Simulation summary

formula, case, theory, remark, "molecular E_ads, negative for exothermic adsorption [eV]"
amorphous HfO₂ surface bearing 6.7 OH groups per nm², "tetrakis(dimethylamido)hafnium adsorbed on a full inhibitor layer of FC6H4NH2 (bound by FC6H4NH2 + OH* → C6H5NF* + H2O; 3.3 per nm²), 1.19 nm² cell", optB88-vdW//r²SCAN+rVV10, not checked against measurements; one patch of a glass that a learned potential made, -1.13